DFT results

At the hybrid DFT (HSE06) level, MgTa2O6 (P42/mnm) (-3% biaxial strain in the (001) plane) shows a lattice constant a of 4.581 Å, a lattice constant c of 9.373 Å, a density of 8.141 g/cm³, a mean distance to the nearest neighbour of 1.961 Å, a shortest distance from O to its first shell of neighbours of 1.946 Å and a longest distance from O to its first shell of neighbours of 2.093 Å. As measured, unstrained MgTa2O6 (trirutile, P42/mnm) has a = 4.713, c = 9.187 Å.

According to DFT (r2SCAN), RbKMoCl₄Br₂ (#5) (+2.4% uniaxial strain along [001]) has a lattice constant a of 10.09 Å, a lattice constant b of 9.853 Å, a lattice constant c of 7.296 Å, a density of 3.232 g/cm³, a mean distance to the nearest neighbour of 2.672 Å and a shortest distance from Rb to its first shell of neighbours of 3.515 Å.

According to r2SCAN+rVV10, SnSiTe₃ (#162) has a lattice constant a of 7.115 Å, a lattice constant c of 7.210 Å, a density of 5.565 g/cm³, a mean distance to the nearest neighbour of 2.591 Å, a shortest distance from Si to its first shell of neighbours of 2.326 Å and a longest distance from Si to its first shell of neighbours of 2.515 Å.

At the rVV10 level, TiV₃Te₈ (titanium vanadium telluride) (#166) (spins parallel) shows a lattice constant a of 7.439 Å, a lattice constant c of 20.63 Å, a density of 6.153 g/cm³ and a mean distance to the nearest neighbour of 2.754 Å.

At the r2SCAN+rVV10 level, Zr₂Hf₂PtSe₁₀ (zirconium hafnium platinum selenide) (#156) (+0.75% uniaxial strain along [11-20]) shows a lattice constant a of 3.759 Å, a lattice constant c of 30.23 Å, a density of 6.811 g/cm³, a mean distance to the nearest neighbour of 2.644 Å, a shortest distance from Se to its first shell of neighbours of 2.521 Å and a longest distance from Se to its first shell of neighbours of 2.692 Å.

According to rev-vdW-DF2, MgSn₅O₆ (magnesium tin oxide) (#99) (at 1.5 GPa) has a lattice constant a of 3.851 Å, a lattice constant c of 13.71 Å, a density of 5.832 g/cm³, a mean distance to the nearest neighbour of 2.171 Å, a shortest distance from Sn to its first shell of neighbours of 2.222 Å and a longest distance from Sn to its first shell of neighbours of 2.260 Å.

According to DFT (r2SCAN), NiTa₂O₆ (nickel tantalum oxide) (#65) (remark: not the ground state) has a lattice constant a of 6.594 Å, a lattice constant b of 6.675 Å, a lattice constant c of 9.287 Å, a density of 8.395 g/cm³ and a mean distance to the nearest neighbour of 1.952 Å.

According to r2SCAN+D3(BJ), C₁₀H₁₆N₄O₄ (#14) has a lattice constant a of 4.968 Å, a lattice constant b of 22.94 Å, a lattice constant c of 6.948 Å, a density of 1.374 g/cm³, a mean distance to the nearest neighbour of 1.115 Å and a β of the conventional cell of 128.5 °.

According to DFT (r2SCAN), Sn₃GeSi₁₀ (#160) has a lattice constant a of 4.028 Å, a lattice constant c of 69.26 Å, a density of 3.633 g/cm³ and a mean distance to the nearest neighbour of 2.400 Å.

At the r2SCAN+rVV10 level, H₄NiO₂F₂ (#12) shows a lattice constant a of 6.174 Å, a lattice constant b of 7.543 Å, a lattice constant c of 3.036 Å, a density of 3.167 g/cm³, a mean distance to the nearest neighbour of 1.249 Å and a β of the conventional cell of 100.1 °.

According to DFT (r2SCAN), TiVMo2O6 (R3) has a lattice constant a of 4.900 Å, a lattice constant c of 15.14 Å, a density of 6.119 g/cm³, a mean distance to the nearest neighbour of 2.001 Å, a shortest distance from Ti to its first shell of neighbours of 1.965 Å and a longest distance from Ti to its first shell of neighbours of 2.109 Å.

At the DFT (r2SCAN) level, La₃MnFeSb₃O₁₄ (#166) shows a lattice constant a of 7.558 Å, a lattice constant c of 17.72 Å, a density of 6.348 g/cm³ and a mean distance to the nearest neighbour of 2.039 Å.

According to DFT (r2SCAN), CdSb2 (P-3m1) has a lattice constant a of 4.186 Å, a lattice constant c of 5.576 Å, a density of 6.985 g/cm³ and a mean distance to the nearest neighbour of 3.020 Å.

According to DFT (PBEsol), intermetallic Sc₂Ru₃Co (#166) (+1% uniaxial strain along [0001]) has a lattice constant a of 5.053 Å, a lattice constant c of 12.37 Å, a density of 8.235 g/cm³, a mean distance to the nearest neighbour of 2.670 Å, a shortest distance from Sc to its first shell of neighbours of 2.959 Å and a longest distance from Sc to its first shell of neighbours of 3.098 Å.

According to DFT (r2SCAN), CuInTe₂ (copper indium telluride) (#31) (+3% biaxial strain in the (001) plane) has a lattice constant a of 4.558 Å, a lattice constant b of 9.138 Å, a lattice constant c of 5.978 Å, a density of 5.783 g/cm³, a mean distance to the nearest neighbour of 2.659 Å and a shortest distance from Cu to its first shell of neighbours of 2.594 Å. Measurements on unstrained CuInTe2 (chalcopyrite, I-42d) find a density of 6.1 g/cm³.

At the r2SCAN+rVV10 level, HfSnPt2S8 (P2/m) (+1% biaxial strain in the (001) plane) shows a lattice constant a of 6.299 Å, a lattice constant b of 3.623 Å, a lattice constant c of 11.08 Å, a density of 6.197 g/cm³, a mean distance to the nearest neighbour of 2.475 Å and a shortest distance from Hf to its first shell of neighbours of 2.538 Å.

According to DFT (r2SCAN), Pb4CdS2Te3 (Cm) (at 1 GPa) has a lattice constant a of 14.82 Å, a lattice constant b of 4.317 Å, a lattice constant c of 10.55 Å, a density of 7.693 g/cm³, a mean distance to the nearest neighbour of 2.898 Å and a shortest distance from Te to its first shell of neighbours of 2.892 Å.

At the DFT (r2SCAN) level, V₂MoO₈ (vanadium molybdenum oxide) (#12) shows a lattice constant a of 19.23 Å, a lattice constant b of 3.714 Å, a lattice constant c of 3.850 Å, a density of 3.936 g/cm³, a mean distance to the nearest neighbour of 1.768 Å and a β of the conventional cell of 90.23 °.

At the DFT (r2SCAN) level, Ir₆SnGe (iridium tin germanide) (#121) shows a lattice constant a of 5.355 Å, a lattice constant c of 8.396 Å, a density of 18.55 g/cm³ and a mean distance to the nearest neighbour of 2.551 Å.

At the DFT (r2SCAN) level, Ru4Cu (Immm) (+2.4% biaxial strain in the (001) plane) shows a lattice constant a of 2.756 Å, a lattice constant b of 3.815 Å, a lattice constant c of 13.01 Å, a density of 11.36 g/cm³, a mean distance to the nearest neighbour of 2.567 Å and a shortest distance from Ru to its first shell of neighbours of 2.542 Å.

According to hybrid DFT (HSE06), a sheet of USbAsO6 has a lattice constant a of 4.038 Å, a lattice constant b of 13.38 Å, a mean distance to the nearest neighbour of 1.828 Å, a height between the outermost atoms of 3.265 Å, a shortest distance from U to its first shell of neighbours of 1.748 Å and a longest distance from U to its first shell of neighbours of 1.760 Å.

At the DFT (r2SCAN) level, Co₃GeTe₄ (#121) (spins ferromagnetic) shows a lattice constant a of 5.996 Å, a lattice constant c of 11.94 Å, a density of 5.878 g/cm³ and a mean distance to the nearest neighbour of 2.579 Å.

According to hybrid DFT (HSE06), Cd2ZnSSe2 (Cmc21) has a lattice constant a of 12.60 Å, a lattice constant b of 7.225 Å, a lattice constant c of 6.766 Å, a density of 5.178 g/cm³, a mean distance to the nearest neighbour of 2.462 Å and a shortest distance from Se to its first shell of neighbours of 2.474 Å.

According to HSE06+D3, tetradymite Bi₂Te₂S has a lattice constant a of 4.239 Å, a lattice constant c of 30.31 Å, a density of 7.448 g/cm³, a mean distance to the nearest neighbour of 3.005 Å, a shortest distance from Te to its first shell of neighbours of 3.016 Å and a longest distance from Te to its first shell of neighbours of 3.016 Å. Experimentally, it has a = 4.238, c = 29.589 Å (tetradymite) and a density of 7.3 g/cm³ (tetradymite, natural mineral).

According to DFT (r2SCAN), Nb7Si (I4/mmm) has a lattice constant a of 4.641 Å, a lattice constant c of 12.94 Å, a density of 8.089 g/cm³ and a mean distance to the nearest neighbour of 2.820 Å.

According to hybrid DFT (HSE06), Ca4Sn2S3O5 (Pm) (+1% biaxial strain in the (001) plane) has a lattice constant a of 6.723 Å, a lattice constant b of 3.502 Å, a lattice constant c of 10.85 Å, a density of 3.853 g/cm³, a mean distance to the nearest neighbour of 2.267 Å and a shortest distance from Ca to its first shell of neighbours of 2.258 Å.

At the DFT (r2SCAN) level, intermetallic TaIr₃Al₂ (#123) (at 5 GPa) shows a lattice constant a of 2.900 Å, a lattice constant c of 9.946 Å, a density of 16.11 g/cm³ and a mean distance to the nearest neighbour of 2.600 Å.

At the hybrid DFT (HSE06) level, MgAl10O16 (R3m) (+1.6% uniaxial strain along [1-100]) shows a lattice constant a of 5.716 Å, a lattice constant c of 27.03 Å, a density of 3.622 g/cm³, a mean distance to the nearest neighbour of 1.817 Å, a shortest distance from Al to its first shell of neighbours of 1.749 Å and a longest distance from Al to its first shell of neighbours of 2.046 Å.

At the DFT (r2SCAN) level, V₄CrTe₄ (vanadium chromium telluride) (#87) shows a lattice constant a of 9.597 Å, a lattice constant c of 4.019 Å, a density of 6.874 g/cm³ and a mean distance to the nearest neighbour of 2.578 Å.

According to hybrid DFT (HSE06), MgIn2SiN4 (I-42m) has a lattice constant a of 4.782 Å, a lattice constant c of 9.003 Å, a density of 5.455 g/cm³, a mean distance to the nearest neighbour of 1.902 Å, a shortest distance from Si to its first shell of neighbours of 1.762 Å and a longest distance from Si to its first shell of neighbours of 1.762 Å.

According to hybrid DFT (HSE06), Ca₂Ta₂O₇ (calcium tantalum oxide) (#227) has a lattice constant a of 10.44 Å, a density of 6.468 g/cm³, a mean distance to the nearest neighbour of 2.051 Å, a shortest distance from O to its first shell of neighbours of 1.972 Å and a longest distance from O to its first shell of neighbours of 2.260 Å. As measured, Ca2Ta2O7 (Fd-3m) has a = 10.42 Å (pyrochlore).

According to DFT (r2SCAN), NbRh2Zn (Fm-3m) has a lattice constant a of 6.168 Å, a density of 10.30 g/cm³ and a mean distance to the nearest neighbour of 2.671 Å.